First-principles data

Crystal  Space group  System  Theory  Remark  Surface energy [J/m2]
Ga$_3$GeO$_6$  Ia$\bar{3}$, #206  (321) slab  r²SCAN  perhaps lowered by a distortion  0.10
YHf$_3$O$_3$N$_3$  R$\bar{3}$, #148  (0001) slab  r²SCAN  -  1.42
Mo$_3$SiC  Cmcm, #63  (130) slab  r²SCAN  -  1.45
Mg$_3$N$_2$  C2/m, #12  (001) slab  r²SCAN  -  1.06